Computed values

bcc germanium by LDA -> N(E) within ~0.2 eV of EF 0.489 states/eV per atom, mean magnitude of the group velocity on the Fermi surface 15.76 10⁵ m/s
PtCu3Al6 (P3m1), -1.2% biaxial strain in the (0001) plane by BEEF-vdW -> N(E) within ~0.2 eV of EF 0.291 states/eV per atom, strain energy 3.415 meV/atom, average of the two in-plane principal stresses (tension taken as positive) -2.945 GPa
NV4 (Pm-3m, no. 221), (110)-plane biaxial strain: -0.5% by MVS -> N(E) within ~0.2 eV of EF 1.150 states/eV per atom
Ag3Pd2Sn (C2), at 7.5 GPa by r2SCAN+SOC -> N(E) within ~0.2 eV of EF 0.311 states/eV per atom
TaTe2 (tantalum ditelluride) (R3m, no. 160), under 6 GPa pressure by HSE06+D3(BJ) -> N(E) within ~0.2 eV of EF 0.613 states/eV per atom, mean magnitude of the group velocity on the Fermi surface 3.861 10⁵ m/s
MnCoFe2 (P4/mmm), +1.5% uniaxial strain along [001] by WC -> N(E) within ~0.2 eV of EF 1.028 states/eV per atom, mean magnitude of the group velocity on the Fermi surface 2.158 10⁵ m/s, spin polarization P close to the Fermi level 11.91 %, highest spin magnetic moment among all atomic sites 2.334 μB
CoNi4Si3Y2 (P-4m2, no. 115), [100] axis strained by +2%, remaining dimensions unchanged by r²SCAN -> N(E) within ~0.2 eV of EF 0.637 states/eV per atom, spin polarization P close to the Fermi level -11.18 %, highest spin magnetic moment among all atomic sites 1.951 μB, strain energy 4.301 meV/atom, stress along the uniaxial loading direction (positive for tension) 4.805 GPa
CaScTl6 (P4/mmm, no. 123) by PBEsol -> N(E) within ~0.2 eV of EF 0.647 states/eV per atom
PbGe3 (P-4m2) by PBEsol -> N(E) within ~0.2 eV of EF 0.119 states/eV per atom
As3MnPd4Y2 (P-4m2, no. 115) by PBEsol -> N(E) within ~0.2 eV of EF 0.509 states/eV per atom, spin polarization P close to the Fermi level 17.37 %, highest spin magnetic moment among all atomic sites 3.883 μB
SnPb4CGe4 (I-4m2) by WC -> N(E) within ~0.2 eV of EF 0.210 states/eV per atom
Cr2Hf2MoW (C2/m, no. 12) by revTPSS -> N(E) within ~0.2 eV of EF 0.551 states/eV per atom
NiPb2Sr (Cmcm, no. 63) by TM -> N(E) within ~0.2 eV of EF 0.614 states/eV per atom
NpPd2Si2 (I4/mmm, no. 139) by HSE06 (remark: not the ground state) -> N(E) within ~0.2 eV of EF 0.455 states/eV per atom, spin polarization P close to the Fermi level -3.25 %, highest spin magnetic moment among all atomic sites 3.801 μB
CoNi5 (P2/m), +1.5% biaxial strain in the (100) plane by SOGGA11 -> N(E) within ~0.2 eV of EF 1.687 states/eV per atom, spin polarization P close to the Fermi level -78.03 %, highest spin magnetic moment among all atomic sites 1.776 μB, strain energy 3.479 meV/atom, average of the two in-plane principal stresses (tension taken as positive) 4.370 GPa
Ru3Si3WZr2 (Amm2, no. 38) by OFR2 -> N(E) within ~0.2 eV of EF 0.569 states/eV per atom
LiMgPtSb (F-43m, no. 216) by BLYP -> N(E) within ~0.2 eV of EF 0.173 states/eV per atom, mean magnitude of the group velocity on the Fermi surface 6.144 10⁵ m/s, isotropic shear modulus μ (Hill approximation) 15.55 GPa, E_Hill 43.59 GPa, C11 82.96 GPa, C12 68.98 GPa
CoIrNi6 (P4/mmm, no. 123) by r2SCAN-L -> N(E) within ~0.2 eV of EF 1.418 states/eV per atom, spin polarization P close to the Fermi level -64.94 %, highest spin magnetic moment among all atomic sites 1.801 μB
CaCuFeGe2 (I-4m2, no. 119), (001)-plane biaxial strain: +1.2% by PBEsol (remark: not the ground state) -> N(E) within ~0.2 eV of EF 0.677 states/eV per atom, spin polarization P close to the Fermi level -31.73 %, highest spin magnetic moment among all atomic sites 2.010 μB, strain energy 1.429 meV/atom, average of the two in-plane principal stresses (tension taken as positive) 1.362 GPa
VTe2 (vanadium ditelluride) (P63mc, no. 186), (0001)-plane biaxial strain: +2.25% by vdW-DF2 -> N(E) within ~0.2 eV of EF 0.856 states/eV per atom, spin polarization P close to the Fermi level 77.34 %, highest spin magnetic moment among all atomic sites 1.541 μB
Lu3ZrAs4 (Cmmm) by r²SCAN -> N(E) within ~0.2 eV of EF 0.223 states/eV per atom, isotropic shear modulus μ (Hill approximation) 68.14 GPa, E_Hill 165.4 GPa, Poisson's ratio (Voigt–Reuss–Hill average) 0.214, isotropic aggregate VP 4.656 km/s, aggregate shear-wave velocity VS 2.810 km/s
CoMo2Rh (P4/mmm, no. 123) by v2-sregTM -> N(E) within ~0.2 eV of EF 0.560 states/eV per atom, mean magnitude of the group velocity on the Fermi surface 5.941 10⁵ m/s
AlAuC2V4 (P-6m2, no. 187) by r²SCAN -> N(E) within ~0.2 eV of EF 0.496 states/eV per atom, isotropic shear modulus μ (Hill approximation) 117.0 GPa, E_Hill 292.9 GPa, C11 362.1 GPa, C12 103.7 GPa, C13 123.6 GPa
Ir (iridium), +3% biaxial strain parallel to (110), zero out-of-plane strain by optB88-vdW -> N(E) within ~0.2 eV of EF 1.105 states/eV per atom, mean magnitude of the group velocity on the Fermi surface 6.833 10⁵ m/s, strain energy 59.69 meV/atom, average of the two in-plane principal stresses (tension taken as positive) 20.23 GPa